Simulation summary

| Compound | Symmetry | Functional | Remark | Calculated energy band gap [eV] |
|---|---|---|---|---|
| SmVO4 | I41/a | DFT (PBEsol) | 4f levels left out | 2.90 |